Calculated properties

| formula | system | method | remark | result |
|---|---|---|---|---|
| O vacancy with added 2 H near the interface of SiO2 on relaxed Si0.5Ge0.5(001) | distance from interface 1 into the amorphous SiO<sub>2</sub>: 0.0 Å | r2SCAN | one site in one model; not checked against measurements | E<sub>B</sub> (positive = exothermic binding) from 2 atomic H, same charge 0 on both sides of the reaction 4.64 eV; binding energy relative to 2 free H atoms (positive if bound), Fermi level at the VBM of Si<sub>0.5</sub>Ge<sub>0.5</sub> 4.64 eV; energy gained on binding 2 isolated hydrogen atoms, Fermi level at mid-gap of Si<sub>0.5</sub>Ge<sub>0.5</sub> 4.64 eV; binding energy w.r.t. 2 gas-phase H atoms (positive when bound), Fermi level at the conduction band edge of Si<sub>0.5</sub>Ge<sub>0.5</sub> 4.64 eV |
| an O vacancy with added 2 H near the interface of SiO2 on Si0.75Ge0.25(001) strained to Si | 0.3 Å into the Si0.75Ge0.25 from interface 1 | HISS | one site in one model; not checked against measurements | E<sub>B</sub> (positive = exothermic binding) from 2 atomic H, same charge 0 on both sides of the reaction 5.15 eV; binding energy relative to 2 free H atoms (positive if bound), Fermi level at the VBM of Si<sub>0.75</sub>Ge<sub>0.25</sub> 5.15 eV; energy gained on binding 2 isolated hydrogen atoms, Fermi level at mid-gap of Si<sub>0.75</sub>Ge<sub>0.25</sub> 5.15 eV; binding energy w.r.t. 2 gas-phase H atoms (positive when bound), Fermi level at the conduction band edge of Si<sub>0.75</sub>Ge<sub>0.25</sub> 5.15 eV |
| O vacancy with 2 H atoms added near the interface between amorphous Al<sub>2</sub>O<sub>3</sub> and monolayer WSe<sub>2</sub> | distance from interface 1 into the amorphous Al<sub>2</sub>O<sub>3</sub>: 1.7 Å | HISS | one site in one model; a lower structure may be missing; includes a wider rearrangement of the stack; not checked against measurements | E<sub>B</sub> (positive = exothermic binding) from 2 atomic H, same charge +2 on both sides of the reaction 6.26 eV; binding energy (positive if bound) relative to 2 free H atoms (Fermi level at the VBM of monolayer WSe2) 6.26 eV |
| complex of one oxygen vacancy and 2 hydrogen atoms near the a-HfO<sub>2</sub>/a-SiO<sub>2</sub> interface | distance from interface 1 into the amorphous HfO<sub>2</sub>: 1.2 Å | r2SCAN | one site in one model; a nearby site is lower; a lower state of another sort isn't counted; a lower structure may be missing; the passivant doesn't stay bonded at the defect; not checked against measurements | total detachment energy of 2 H to free atoms, Fermi level at the valence band edge of amorphous HfO<sub>2</sub> 9.15 eV |
| Si vacancy with added 2 H near the interface of nitrided SiO2 on 4H-SiC(11-20) | 2.2 Å deep in the 4H-SiC, measured from interface 1 | HISS | one site in one model; the defect moves or rebonds away from this site; includes a wider rearrangement of the stack; not checked against measurements | E<sub>B</sub> (positive = exothermic binding) from 2 atomic H, same charge +2 on both sides of the reaction 6.40 eV; E<sub>B</sub> (positive = exothermic binding) from 2 atomic H, same charge +1 on both sides of the reaction 6.91 eV; binding energy (positive if bound) relative to 2 free H atoms (Fermi level at the VBM of 4H-SiC) 6.40 eV |
| O vacancy complexed with 2 H near the Al<sub>2</sub>O<sub>3</sub>/As-terminated GaAs(001) heterointerface | 1.8 Å into amorphous Al<sub>2</sub>O<sub>3</sub> from interface 1, the upper As-terminated GaAs(001) face against Al<sub>2</sub>O<sub>3</sub> | HSE06 | one site in one model; not checked against measurements | E<sub>B</sub> (positive = exothermic binding) from 2 atomic H, same charge 0 on both sides of the reaction 4.81 eV; binding energy relative to 2 free H atoms (positive if bound), Fermi level at the VBM of GaAs 4.81 eV; energy gained on binding 2 isolated hydrogen atoms, Fermi level at mid-gap of GaAs 4.81 eV; binding energy w.r.t. 2 gas-phase H atoms (positive when bound), Fermi level at the conduction band edge of GaAs 4.81 eV |
| complex of one oxygen vacancy and 2 hydrogen atoms near the a-La<sub>2</sub>O<sub>3</sub>/a-SiO<sub>2</sub> interface | distance from interface 1 into the amorphous SiO<sub>2</sub>: 6.0 Å | r2SCAN | one site in one model; not checked against measurements | E<sub>B</sub> (positive = exothermic binding) from 2 atomic H, same charge +1 on both sides of the reaction 4.93 eV; E<sub>B</sub> (positive = exothermic binding) from 2 atomic H, same charge 0 on both sides of the reaction 5.93 eV; E<sub>b</sub> relative to 2 free H atoms (positive if bound), E<sub>F</sub> at midgap of a-La<sub>2</sub>O<sub>3</sub> 5.93 eV; binding energy against dissociation into 2 free H atoms (positive = bound), at E<sub>F</sub> = E<sub>C</sub> of amorphous La<sub>2</sub>O<sub>3</sub> 5.93 eV |
| complex of one oxygen vacancy and 2 hydrogen atoms near the a-ZrO<sub>2</sub>/a-SiO<sub>2</sub> interface | distance from interface 1 into the amorphous ZrO<sub>2</sub>: 0.3 Å | HSE06 | one site in one model; not checked against measurements | E<sub>B</sub> (positive = exothermic binding) from 2 atomic H, same charge +1 on both sides of the reaction 4.58 eV; E<sub>B</sub> (positive = exothermic binding) from 2 atomic H, same charge 0 on both sides of the reaction 5.14 eV; E<sub>B</sub> (positive = exothermic binding) from 2 atomic H, same charge -1 on both sides of the reaction 5.26 eV; E<sub>B</sub> (positive = exothermic binding) from 2 atomic H, same charge -2 on both sides of the reaction 5.73 eV; binding energy against dissociation into 2 free H atoms (positive = bound), at E<sub>F</sub> = E<sub>C</sub> of amorphous ZrO<sub>2</sub> 5.73 eV |
| an O vacancy with added 2 H near the interface of Al2SiO5 on GaN(0001) | 0.8 Å into the amorphous Al2SiO5 from interface 1, the Ga face, (0001), of GaN against Al2SiO5 | r2SCAN | one site in one model; a lower structure may be missing; the passivant doesn't stay bonded at the defect; its depth differs with its charge; not checked against measurements | binding energy relative to 2 free H atoms (positive if bound), Fermi level at the VBM of GaN 7.39 eV |
| V_O–2H complex near the Al<sub>2</sub>O<sub>3</sub>/Al<sub>0.25</sub>Ga<sub>0.75</sub>N(0001) interface | 0.8 Å deep in a-Al<sub>2</sub>O<sub>3</sub> on Ga-face Al<sub>0.25</sub>Ga<sub>0.75</sub>N (0001), interface 1 | HSE06 | one site in one model; not checked against measurements | E<sub>B</sub> (positive = exothermic binding) from 2 atomic H, same charge 0 on both sides of the reaction 4.54 eV; binding energy w.r.t. 2 gas-phase H atoms (positive when bound), Fermi level at the conduction band edge of Al<sub>0.25</sub>Ga<sub>0.75</sub>N 4.54 eV |
| N vacancy with 2 H atoms added near the interface between Si<sub>3</sub>N<sub>4</sub> and the polar faces of GaN | 1.4 Å deep in a-Si<sub>3</sub>N<sub>4</sub> on N-face GaN (000-1), interface 2 | r2SCAN | one site in one model; not checked against measurements | E<sub>B</sub> (positive = exothermic binding) from 2 atomic H, same charge +1 on both sides of the reaction 6.18 eV; energy gained on binding 2 isolated hydrogen atoms, Fermi level at mid-gap of GaN 6.18 eV; binding energy w.r.t. 2 gas-phase H atoms (positive when bound), Fermi level at the conduction band edge of GaN 5.71 eV |
| complex of one oxygen vacancy and 2 hydrogen atoms near the a-Al<sub>2</sub>O<sub>3</sub>/a-InGa<sub>3</sub>Zn<sub>2</sub>O<sub>8</sub> interface | distance from interface 1 into the amorphous Al<sub>2</sub>O<sub>3</sub>: 0.7 Å | HISS | one site in one model; includes a wider rearrangement of the stack; an unsure charge correction; a lower structure may be missing; the passivant doesn't stay bonded at the defect; a nearby site is lower; a lower state of another sort isn't counted; not checked against measurements | binding energy against dissociation into 2 free H atoms (positive = bound), at E<sub>F</sub> = E<sub>C</sub> of amorphous InGa<sub>3</sub>Zn<sub>2</sub>O<sub>8</sub> 4.36 eV |